{"formula": "a (110) superlattice of rock-salt SrO and BaO", "case": "2 and 1 cation planes in turn, stress-free", "xc": "PBEsol", "remark": "not checked against measurements", "energy relative to 0.667 rock-salt SrO + 0.333 rock-salt BaO [meV per formula unit]": 42.8}